Rh3Ir3GeAs3 (P-6m2) by DFT (r2SCAN) -> crystal density 11.86 g cm⁻³, crystal binding energy relative to isolated atoms 5.30 eV per atom, density of states at the Fermi level 0.475 per eV per atom
orthorhombic VFeLiO₄ (No. 74) by r²SCAN+U -> crystal density 4.23 g cm⁻³